Relaxed structures from a DFT study of these cases:
- bulk monoclinic (P21/c) ZrO2; clamped to the polar phase's lattice in its (001) plane, twofold axis a along the polar phase's long axis
- bulk rock-salt TiN; stress-free
- a shorted capacitor of monoclinic (P21/c) ZrO2 (001) between N-ended TiN(111) electrodes; 8 cation planes thick, clamped to the polar phase's lattice, twofold axis a along the polar phase's long axis, rock-salt TiN strained to fit the film, abrupt single-domain model

They can include metastable forms, forms that only their symmetry keeps from distorting, and reference structures, such as a clean host or a free molecule. Many lattices were held, and may come from another functional. Learned potentials proposed many of the starting structures, and made any amorphous part.

A periodic stack of film and electrode (60 N, 96 O, 50 Ti and 48 Zr atoms), relaxed in r2SCAN+rVV10 with its third lattice vector free:
254
Lattice="5.2694 0 0 0 15.1772 0 -2.3581 -2.4961 35.6948" pbc="T T T"
Zr 2.871 12.287 0.107
O 1.583 13.839 0.271
O 1.732 8.577 0.374
Zr 3.048 6.845 0.464
O 3.849 0.485 0.757
O 4.101 10.685 0.829
O 1.107 1.081 0.982
O 1.331 10.993 1.276
O 3.952 5.462 1.655
O 1.475 6.03 1.657
O 3.173 2.757 1.952
O 3.807 7.974 1.97
O 3.399 12.96 2.02
Zr 2.357 14.761 2.043
Zr 5.041 1.845 2.312
Zr 2.453 9.53 2.286
Zr 5.092 11.805 2.573
O 0.567 3.557 2.728
O 0.755 13.612 2.747
Zr 2.435 4.526 2.818
Zr -0.115 6.596 2.949
O 1.029 8.403 3.123
O 3.888 0.389 3.413
O 1.306 0.781 3.503
O 3.924 10.328 3.592
O 1.365 10.824 3.843
O 3.98 5.184 4.207
O 1.346 5.744 4.291
O 4.499 12.618 4.543
Zr 0.187 14.404 4.61
O 4.365 7.624 4.725
O 2.084 3.328 4.834
Zr 2.764 1.474 4.886
Zr 0.256 9.3 4.935
O 4.616 2.365 5.241
Zr 2.853 11.556 5.187
O 1.866 13.36 5.266
Zr 0.254 4.189 5.445
Zr 2.894 6.463 5.648
O 1.764 8.207 5.772
O 3.963 -0.009 5.985
O 1.325 0.492 6.028
O 4.015 10.083 6.276
O 1.29 10.599 6.464
O 3.994 4.987 6.826
O 1.347 5.524 6.901
O 3.405 12.394 7.131
Zr 2.438 14.174 7.189
Zr -0.181 1.331 7.286
O 0.769 3.111 7.316
O 3.543 7.4 7.478
Zr 2.425 9.133 7.603
Zr -0.205 11.349 7.81
O 0.754 13.163 7.828
O 3.355 2.253 7.891
Zr 2.441 4.078 8.144
Zr -0.177 6.293 8.291
O 0.879 8.052 8.402
O 3.94 -0.155 8.518
O 1.295 0.361 8.536
O 3.919 9.901 8.95
O 1.371 10.435 9.097
O 3.98 4.838 9.474
O 1.353 5.39 9.55
O 4.499 12.255 9.708
Zr 0.202 14.05 9.724
Zr 2.831 1.176 9.817
O 1.859 2.961 9.918
O 4.461 7.216 10.184
Zr 0.242 8.98 10.27
Zr 2.869 11.205 10.443
O 1.876 13.012 10.405
O 4.511 2.147 10.559
Zr 0.227 3.933 10.805
Zr 2.858 6.172 10.953
O 1.836 7.932 11.033
O 3.973 -0.29 11.059
O 1.344 0.223 11.076
O 4.016 9.753 11.609
O 1.297 10.293 11.747
O 3.962 4.716 12.13
O 1.312 5.259 12.194
O 3.454 12.138 12.287
Zr 2.45 13.923 12.28
Zr -0.184 1.04 12.377
O 0.824 2.813 12.535
O 3.411 7.057 12.894
Zr 2.408 8.845 12.955
O 0.819 12.858 13.02
Zr -0.214 11.061 13.078
O 3.444 2.044 13.191
Zr 2.433 3.805 13.441
O 3.969 -0.411 13.602
O 1.334 0.099 13.625
Zr -0.189 6.061 13.591
O 0.742 7.846 13.624
O 3.913 9.63 14.265
O 1.351 10.172 14.418
O 3.951 4.602 14.79
O 1.335 5.133 14.832
Zr 0.221 13.804 14.841
Zr 2.861 0.931 14.943
O -0.839 12.048 14.863
O 1.835 2.7 15.165
O -0.667 6.878 15.587
Zr 0.239 8.716 15.662
Zr 2.874 10.954 15.707
O 1.808 12.723 15.673
O -0.768 1.965 15.798
O 2.059 7.807 16.029
O 3.967 -0.495 16.135
O 1.332 -0.022 16.15
Zr 0.224 3.703 16.094
Zr 2.84 5.935 16.177
O 4.017 9.58 16.891
O 1.282 10.168 17.134
Zr 2.463 13.727 17.419
Zr -0.148 0.802 17.494
O 3.978 4.475 17.514
O 1.349 5.039 17.512
O 3.62 12.029 17.459
O 0.893 2.586 17.781
O 3.322 6.814 18.076
O 0.523 7.853 18.131
Zr 2.424 8.609 18.128
O 3.527 1.807 18.374
Zr -0.273 10.995 18.444
O 0.93 12.696 18.395
O -1.182 -0.692 18.622
O 1.472 0.022 18.623
Zr -0.155 6.103 18.599
Zr 2.447 3.452 18.726
O 3.295 10.011 19.241
Ti 0.461 -1.192 19.909
Ti 3.081 0.492 19.922
N 2.213 2.15 20.582
N 2.306 4.943 20.559
N 2.312 8.016 20.599
N -0.493 12.432 20.573
N -0.415 0.45 20.698
N -0.374 3.506 20.709
N -0.313 6.468 20.658
N -0.093 9.623 20.661
N 2.178 -0.996 20.787
N 2.2 11.282 20.902
Ti 3.228 9.682 21.143
Ti 0.48 1.824 21.509
Ti 3.15 6.504 21.458
Ti 0.58 8.126 21.548
Ti 0.556 4.899 21.576
Ti 3.132 12.781 21.563
Ti 3.204 3.406 21.685
Ti 0.534 11.196 21.66
N -1.208 5.027 22.948
N 1.471 6.521 22.915
N -1.181 8.042 22.898
N -1.203 2.073 23.011
N 1.435 3.54 22.969
N 1.411 9.529 22.975
N -1.209 11.069 23.002
N -1.346 -1.143 23.143
N 1.287 0.594 23.101
N 1.387 12.558 23.111
Ti 2.119 -0.982 23.929
Ti -0.511 0.42 23.95
Ti 2.247 1.99 24.105
Ti 2.335 5.08 24.131
Ti -0.308 6.548 24.127
Ti 2.339 8.077 24.092
Ti -0.367 9.567 24.108
Ti -0.384 12.608 24.134
Ti -0.299 3.535 24.171
Ti 2.281 11.047 24.175
N 0.501 -1.054 25.311
N 3.126 0.466 25.292
N 0.501 2.012 25.335
N 3.172 3.523 25.337
N 0.561 5.043 25.323
N 3.188 6.55 25.321
N 0.548 8.047 25.331
N 3.18 9.558 25.341
N 0.53 11.065 25.355
N 3.145 12.567 25.373
Ti -1.279 -1.046 26.538
Ti 1.365 0.481 26.493
Ti -1.214 1.993 26.523
Ti 1.418 3.55 26.548
Ti 1.422 6.526 26.53
Ti -1.245 8.049 26.523
Ti 1.412 9.544 26.543
Ti -1.201 5.036 26.553
Ti -1.186 11.035 26.566
Ti 1.428 12.573 26.56
N 2.253 -1.069 27.731
N -0.378 0.449 27.702
N 2.283 1.987 27.694
N -0.333 3.521 27.73
N 2.31 5.036 27.759
N -0.326 6.548 27.759
N 2.3 8.042 27.767
N -0.351 9.554 27.789
N 2.27 11.074 27.767
N -0.351 12.591 27.763
Ti 0.521 -1.056 28.921
Ti 3.143 0.452 28.881
Ti 0.478 1.955 28.858
Ti 3.19 3.525 28.926
Ti 0.611 4.98 29.033
Ti 3.158 6.487 29.025
Ti 0.498 8.075 29.01
Ti 3.176 9.574 29.067
Ti 0.493 11.107 29.112
Ti 3.194 12.602 29.05
N 1.384 3.438 30.024
N 1.401 6.575 30.046
N -1.286 11.091 30.003
N -1.292 -0.994 30.065
N 1.397 0.481 30.062
N -1.243 2.003 30.072
N -1.115 4.992 30.096
N -1.278 7.941 30.09
N 1.438 9.589 30.059
N 1.477 12.58 30.12
Ti 2.201 2.064 31.275
Ti -0.374 0.521 31.436
Ti 2.265 -1.025 31.523
Ti -0.394 3.488 31.56
Ti -0.422 6.399 31.624
Ti 2.25 7.861 31.571
Ti 2.113 11.048 31.658
N 0.583 -0.88 32.272
N -2.112 0.53 32.338
N 0.563 1.985 32.281
N 0.558 7.852 32.328
N 2.942 9.514 32.318
N -2.081 3.332 32.509
N 0.466 4.933 32.503
N 0.4 11.025 32.575
Ti -0.415 12.75 32.642
N -2.06 6.543 32.667
Ti -0.511 9.361 32.686
N 2.927 12.588 32.658
Ti 2.149 4.869 33.288
Zr 2.934 1.741 34.158
O -0.47 -1.829 34.375
O -0.722 8.802 34.464
O 1.772 3.366 34.672
O 2.09 0.077 34.935
O 1.97 5.813 34.962
O 2.037 10.756 35.002
Zr -2.293 12.489 35.122
O -0.666 1.424 35.172
Zr -1.975 7.306 35.322
Zr 0.273 -0.279 35.613
